Computed values

* monoclinic Ba35GdGe15SiO4 (Pm): r²SCAN density 5.08 g/cm³, energy above competing phases 52 meV/atom, cohesive energy 3.58 eV/atom, states at Fermi level 0.00 per eV per atom
* rhombohedral Gd2V2O2Se3 (R-3m): r²SCAN density 6.87 g/cm³, energy above competing phases 40 meV/atom, cohesive energy 5.69 eV/atom
* triclinic GdZn15GaGe15As24P8 (P1): r²SCAN density 5.11 g/cm³, energy above competing phases 41 meV/atom, cohesive energy 3.12 eV/atom
* monoclinic Ti5Ru10Sn2Si3 (C2/m): r2SCAN+rVV10 density 9.35 g/cm³, energy above competing phases 24 meV/atom, cohesive energy 6.48 eV/atom